vdW-DF3-opt1 predicts that orthorhombic Ca2CuAu (space group Cmmm, no. 65) has a volume of 21.9 Å³/atom.